First-principles data

Calculations on a C atom (in C8H13Pt; bonded to H and 2 C; C-C 1.37 to 1.42 Å) of reacted Pt(MeCp)Me3 (split into C8H13Pt (on Ge and Si) and CH3 (on Si)) on Si$_{0.5}$Ge$_{0.5}$(100)-p(2×2) (clean, asymmetric-dimer model) (adsorbed at an areal density of 0.82/nm²) with PBEsol ΔSCF on r2SCAN+rVV10 geometries (remark: its lab check passed, but had no case like this; one random arrangement of the alloy; other products may be lower; less sure, as electrons probably drifted into a level that the hole pulls down) yield a C 1s core ionization energy (relative to the vacuum level of the surface with no adsorbate, calibrated using one experimental peak) of 289.29 eV. Calculations on a C atom (bonded to 3 C and Ru) of intact adsorbed Ru(EtCp)2 on bare m-HfO$_{2}$(001) surface (adsorbed at an areal density of 0.95/nm²) with HSE06 ΔSCF on r2SCAN+rVV10 geometries (remark: its lab check passed, but had no case like this; the surface is metastable, as it has a lower form; partly dissociated, with a bond stretched by over 18%; a bond of the surface opens) yield a C 1s core ionization energy (relative to the vacuum level of the surface with no adsorbate, calibrated using one experimental peak) of 290.76 eV.